Computed values

Task: estimate the PBEsol ΔSCF on HSE06 geometries result for an O atom (bonded to 2 Si at 1.61 to 1.67 Å with an angle of 131°; 3.4 Å from the defect's centre; 2.7 Å into the amorphous SiO2 from the interface) at an O vacancy with added 2 F (charge 0; 0.1 Å into the amorphous SiO2 from the interface) in a stack of layer of (001)-oriented m-HfO2 with an amorphous SiO2 underlayer (remark: atoms' shifts narrowly missed their lab check; one small model of the interface; atoms move off their sites; includes this model's interface dipole).
Answer: O 1s core-level shift relative to the mean binding energy inside the defect-free monoclinic HfO2 1.95 eV, initial-state contribution to the O 1s core-level shift relative to the average line inside defect-free monoclinic HfO2 0.45 eV and core-hole screening contribution to the O 1s binding energy shift, referenced to the average over interior sites of defect-free m-HfO2 1.50 eV